| Formula | Case | Theory | La-F bond order (Wiberg) | WBI(La–OH) | Lowest La–OH2 Wiberg bond index | max. WBI(La–OH2) |
|---|---|---|---|---|---|---|
| aqueous [LaF(OH)(H2O)6]⁺ ion | distorted dodecahedral, singlet | ωB97M-V/SMD//B3LYP-D4 with no outer waters | 0.45 | 0.49 | 0.17 | 0.25 |